Computed values

Within r2SCAN+rVV10, a neutral Se vacancy defect (VSe) (site 1 of 4) in ordered W0.5Mo0.5Se2 [R3m, #160] (24-atom supercell) is found to have a mean radial displacement of the defect's first coordination shell (positive outward) of -0.086 Å and a maximum host-atom displacement Δr_max of 0.095 Å.